{"formula": "Li2TiCrSe4 (lithium titanium chromium selenide)", "sg": "#10", "xc": "LDA", "density of electronic states g(E) within roughly 0.4 eV on either side of the Fermi level [states/eV per atom]": 0.535, "DOS spin polarization near EF [%]": 36.01, "highest spin magnetic moment among all atomic sites [μ_B]": 3.036}
{"formula": "intermetallic LaCuHgAu", "sg": "#38", "case": "1 + 1 superlattice", "xc": "vdW-DF3-opt2", "remark": "doubtful: it includes the strain energy of another functional's geometry", "E_f [eV/atom]": -0.4}
{"formula": "BaSrIn2Sn2H2", "sg": "#7", "case": "2 + 2 superlattice", "xc": "r²SCAN", "hole conductivity effective mass (directional harmonic mean) [m_0]": 0.085}
{"formula": "GaBiAl2O6 (gallium bismuth aluminum oxide)", "sg": "#146", "case": "1 + 1 superlattice", "xc": "HSE", "E_f [eV/atom]": -2.2}
{"formula": "intermetallic Fe2PtNi3", "sg": "#123", "xc": "r²SCAN", "density of electronic states g(E) within roughly 0.4 eV on either side of the Fermi level [states/eV per atom]": 0.882, "DOS spin polarization near EF [%]": -57.44, "highest spin magnetic moment among all atomic sites [μ_B]": 2.949}
{"formula": "Fe2CuCo2NiCdGa", "sg": "P-4m2", "case": "2 + 2 superlattice", "xc": "GGA-PBEsol", "V/N [Å³/atom]": 12}
{"formula": "In4HgSeTeS", "sg": "#10", "case": "1 + 1 superlattice", "xc": "GGA-PBEsol", "E_f [eV/atom]": -0.3}
{"formula": "LaTa2Sn2", "sg": "I4/mmm", "xc": "WC", "density of electronic states g(E) within roughly 0.4 eV on either side of the Fermi level [states/eV per atom]": 0.451}
{"formula": "intermetallic MoCoIr2", "sg": "#123", "xc": "optPBE-vdW", "E_f [eV/atom]": -0.2}
{"formula": "W2HfVS8", "sg": "Pma2", "case": "2 + 2 superlattice", "xc": "r²SCAN+D3(BJ)", "crystal density [g/cm³]": 6.275, "nearest-neighbor distance averaged over all atoms [Å]": 2.404, "lattice parameter along the a axis [Å]": 3.245, "cell length b [Å]": 24.56, "lattice constant c [Å]": 5.668, "mean separation ⟨d⟩ between vanadium and its 6 closest neighbors [Å]": 2.376}
{"formula": "Fe3CoPd2", "sg": "P2/m", "xc": "GGA-PBEsol", "E_f [eV/atom]": 0.0}
{"formula": "ZrNbMo2SiGe", "sg": "#6", "case": "1 + 1 superlattice", "xc": "r²SCAN+D3(BJ)-ATM", "calculated energy band gap [eV]": 0.0}
{"formula": "KBaSb (potassium barium antimonide)", "sg": "#194", "xc": "HSE", "lattice parameter along the a axis [Å]": 6.031, "lattice constant c [Å]": 7.441, "crystal density [g/cm³]": 4.225, "nearest-neighbor distance averaged over all atoms [Å]": 3.562, "mean separation ⟨d⟩ between potassium and its 14 closest neighbors [Å]": 3.915}
{"formula": "W2Co5Ir5", "sg": "Pmma", "case": "2 + 2 superlattice", "xc": "PBEsol+DMFT", "largest long-lived d-shell local moment in the paramagnetic state [μ_B]": 0.403, "largest unscreened (instantaneous) d-shell local moment [μ_B]": 1.521, "quasiparticle mass enhancement": 1.504}
{"formula": "Ag2GeSTe2", "sg": "Cmc21", "xc": "evGW@r²SCAN", "calculated energy band gap [eV]": 0.8}
{"formula": "MoTeSeF", "sg": "#10", "case": "1 + 1 superlattice", "xc": "r²SCAN", "lattice parameter along the a axis [Å]": 5.869, "cell length b [Å]": 3.392, "lattice constant c [Å]": 7.555, "interaxial angle β in the conventional cell [degrees]": 102.2}
{"formula": "BaSrMg2Si2 (barium strontium magnesium silicide)", "sg": "#99", "xc": "GGA-PBEsol", "R(589 nm) [%]": 54.87, "RI at 589 nm": 4.370, "optical constant k at λ = 589 nm": 3.146, "RI at 193 nm": 0.662, "optical constant k at λ = 193 nm": 1.781}
{"formula": "intermetallic TaNbCo3Ru", "sg": "#10", "case": "1 + 1 superlattice", "xc": "GGA-PBEsol", "density of electronic states g(E) within roughly 0.4 eV on either side of the Fermi level [states/eV per atom]": 1.419, "DOS spin polarization near EF [%]": -1.16, "highest spin magnetic moment among all atomic sites [μ_B]": 0.078}
{"formula": "In2BrCl", "sg": "#123", "case": "1 + 1 superlattice", "xc": "r²SCAN", "remark": "doubtful: it includes the strain energy of another functional's geometry", "E_f [eV/atom]": -0.8}
{"formula": "intermetallic Pt4NiCu3", "sg": "#123", "xc": "GGA-PBEsol", "density of electronic states g(E) within roughly 0.4 eV on either side of the Fermi level [states/eV per atom]": 1.044, "DOS spin polarization near EF [%]": -15.57, "highest spin magnetic moment among all atomic sites [μ_B]": 0.791, "spin-orbit-induced magnetic anisotropy energy (positive for an easy axis) [meV atom⁻¹]": -0.204, "volumetric magnetocrystalline anisotropy Kmc (positive for easy axis, negative for easy plane) [MJ/m³]": -2.486, "orbital magnetic moment of the most magnetic element [μ_B]": 0.031}
{"formula": "Mn2Ga2Se5 (manganese gallium selenide)", "case": "sheet", "xc": "r²SCAN+rVV10", "remark": "not the ground state", "lattice parameter along the a axis [Å]": 3.863, "nearest-neighbor distance averaged over all atoms [Å]": 2.471, "thickness between the outermost atoms [Å]": 12.77}
{"formula": "intermetallic BaSrAg4Al2", "sg": "#38", "case": "1 + 1 superlattice", "xc": "GGA-PBEsol", "density of electronic states g(E) within roughly 0.4 eV on either side of the Fermi level [states/eV per atom]": 0.567}
{"formula": "intermetallic Ba2Ca2Mg3Cd", "sg": "#35", "case": "2 + 2 superlattice", "xc": "r²SCAN", "mean separation ⟨d⟩ between calcium and its 8 closest neighbors [Å]": 3.478}
{"formula": "intermetallic SrCaMg2Cu4", "sg": "#123", "case": "1 + 1 superlattice", "xc": "PET-OMat-S (machine-learned potential)", "G_Hill [GPa]": 22.59, "isotropic Young's modulus in the Voigt–Reuss–Hill (VRH) scheme [GPa]": 58.31, "C11 [GPa]": 63.24, "C12 [GPa]": 41.73, "C13 [GPa]": 29.17, "C33 [GPa]": 93.18}
{"formula": "MgSiN2", "sg": "#8", "xc": "HSE", "mean separation ⟨d⟩ between silicon and its 4 closest neighbors [Å]": 1.769}
{"formula": "YScN2", "sg": "P4/nmm", "case": "2 + 2 superlattice", "xc": "r²SCAN", "crystal density [g/cm³]": 5.101, "nearest-neighbor distance averaged over all atoms [Å]": 2.256, "lattice parameter along the a axis [Å]": 3.350, "lattice constant c [Å]": 9.393, "mean separation ⟨d⟩ between scandium and its 6 closest neighbors [Å]": 2.328, "mean separation ⟨d⟩ between yttrium and its 6 closest neighbors [Å]": 2.396}
{"formula": "Mg2Cd2CoCu3", "sg": "P4mm", "case": "1 + 1 superlattice", "xc": "HSE", "net magnetic moment μ [μ_B/atom]": 0.2}
{"formula": "BaSrO4 (barium strontium oxide)", "sg": "#12", "case": "1 + 1 superlattice", "xc": "rSCAN", "remark": "doubtful: it includes the strain energy of another functional's geometry", "E_f [eV/atom]": -2.0}
{"formula": "CaCoRuSiGe", "sg": "#99", "case": "1 + 1 superlattice", "xc": "LDA", "calculated energy band gap [eV]": 0.0}
{"formula": "Cs2MoI6 (cesium molybdenum iodide)", "sg": "#164", "xc": "r²SCAN", "E_f [eV/atom]": -1.1}
{"formula": "NiPtSi (nickel platinum silicide)", "sg": "#129", "xc": "LAK", "remark": "doubtful: it includes the strain energy of another functional's geometry", "E_f [eV/atom]": -0.6}
{"formula": "Rb4CuAgP2 (rubidium copper silver phosphide)", "sg": "#12", "case": "1 + 1 superlattice", "xc": "HSE", "mean separation ⟨d⟩ between silver and its 2 closest neighbors [Å]": 2.445, "mean separation ⟨d⟩ between copper and its 2 closest neighbors [Å]": 2.259}